bimolecular gas-phase exchange Zr(CH₃)₃Cl + Al(CH₃)₃ → Zr(CH₃)₄ + Al(CH₃)₂Cl / ωB97X-D3(BJ) / Zr-Cl distance (reacting bond in the first reactant) 2.36 Å / Zr-Cl Mayer bond order (reacting bond in the first reactant) 1.01 / Hirshfeld charge on the Zr in the first reactant 0.73 e / Al-C distance (reacting bond in the second reactant) 1.96 Å / Al-C Mayer bond order (reacting bond in the second reactant) 1.05 / Hirshfeld charge on the Al in the second reactant 0.59 e